Calculations on initially bare AlN(10-10), after adsorbing 6.5 HF per nm² (0.93 nm² cell) with r2SCAN+rVV10 yield a mean Bader charge (added H bonded to 1 N) of 0.43 e and a mean H-N bond length (added H bonded to 1 N) of 1.027 Å. Calculations on the restructured bare (010) surface of β-Ga2O3 following adsorption of 0.7 molecules of HCl per square nanometer (cell area 1.37 nm²) with r2SCAN+rVV10 (remark: a rebuilt layer, which a real surface needn't reach) yield a mean Bader charge (added H bonded to 1 O) of 0.65 e and a mean H-O bond length (added H bonded to 1 O) of 0.995 Å. With r2SCAN+rVV10, we obtain for aminated monoclinic HfO2(001), with 3.8 bridging NH2 and 3.8 bridging OH per nm², after adsorbing 1.9 HCl per nm² (1.05 nm² cell) (remark: a rebuilt layer, which a real surface needn't reach; the starting surface has a lower form) a mean Bader charge (added H bonded to 1 N) of 0.40 e and a mean H-N bond length (added H bonded to 1 N) of 1.015 Å. With r2SCAN+rVV10, we obtain for 4H-SiC(0001), with one H on each top Si atom, after adsorbing 4.1 HCl per nm² (cell area 0.98 nm²) (remark: a rebuilt layer, which a real surface needn't reach; on the hexagonally stacked one of this polytype's two terraces) a mean Bader charge (added H bonded to 1 Si) of -0.70 e and a mean H-Si bond length (added H bonded to 1 Si) of 1.482 Å. Calculations on the hydroxylated (0001) surface of α-quartz SiO2, initially with 9.7 geminal silanol groups nm⁻², after adsorbing 0.7 HCl nm⁻² (cell area 1.44 nm²) with r2SCAN+rVV10 yield a mean Bader charge (added H bonded to 1 Cl) of 0.42 e and a mean H-Cl bond length (added H bonded to 1 Cl) of 1.333 Å. Calculations on initially clean bixbyite Y2O3(111) after adsorption of 4.6 HF/nm² (cell area 1.94 nm²) with r2SCAN+rVV10 (remark: a rebuilt layer, which a real surface needn't reach) yield a mean Bader charge (added F bonded to 3 Y) of -0.85 e and a mean F-Y bond length (added F bonded to 3 Y) of 2.404 Å. With r2SCAN+rVV10, we obtain for initially clean Cu(110) after adsorption of 5.6 I atoms per nm² (cell area 0.72 nm²) a mean Bader charge (added I bonded to 5 Cu) of -0.34 e and a mean I-Cu bond length (added I bonded to 5 Cu) of 2.851 Å. Calculations on the hydroxylated (111) surface of bixbyite In2O3 with 3.4 bridging OH groups per nm², following adsorption of 2.3 HCl per nm² (cell area 1.78 nm²) with r2SCAN+rVV10 (remark: a rebuilt layer, which a real surface needn't reach) yield a mean Bader charge (added H bonded to 1 O) of 0.61 e and a mean H-O bond length (added H bonded to 1 O) of 0.984 Å.